Computed values

Ga$_{2}$Au$_{2}$S$_{3}$Se (P3m1), P = 3 GPa | r²SCAN+D3(BJ) | near-Fermi-level density of states (DOS, window half-width ≈ 0.2 eV) 0.301 states/eV per atom
ZrSi (zirconium monosilicide) (Fm$\bar{3}$m) | r2SCAN meta-GGA | near-Fermi-level density of states (DOS, window half-width ≈ 0.2 eV) 0.218 states/eV per atom | average Fermi velocity 4.669 10⁵ m/s | Hill shear modulus 49.97 GPa | E$_{VRH}$ 131.1 GPa | elastic stiffness constant C$_{11}$ 263.2 GPa | elastic stiffness constant C$_{12}$ 42.54 GPa
tetragonal zircon bismuth vanadate (I4$_{1}$/amd), (001)-plane biaxial strain: +2.25% | DFT (PBEsol) | wavenumber of the lowest-lying optical phonon at the Brillouin zone centre (negative if imaginary) 58.18 1/cm
Ga$_{2}$ZnPd$_{2}$Sc (P$\bar{3}$m1), at the lattice parameters of ScPd$_{2}$AgGa$_{2}$ | HSE06 hybrid DFT | near-Fermi-level density of states (DOS, window half-width ≈ 0.2 eV) 0.410 states/eV per atom
CaKRbH$_{4}$ (I4mm) | DFT-LDA (remark: without LO-TO splitting) | highest optical phonon frequency at Γ 1279 1/cm
FrGaO2 (I-42d), on the lattice of FrInO2 | r²SCAN0 (remark: doubtful) | calculated E$_{g}$ 4.5 eV
Al$_{2}$Ga$_{3}$In$_{3}$N$_{8}$ (R3m) | PET-OMAD-S (machine-learned potential) | E$_{form}$ -0.5 eV/atom
NbGaBa$_{2}$O$_{6}$ (Fm$\bar{3}$m), (111)-plane biaxial strain: +1.5% | r²SCAN+D3(BJ)-ATM | wavenumber of the lowest-lying optical phonon at the Brillouin zone centre (negative if imaginary) 123.7 1/cm | average electronic part of the relative permittivity 4.725 | n$_{avg}$ (long-wavelength limit, mean over directions) 2.174 | double refraction (n$_{e}$ − n$_{o}$) -0.012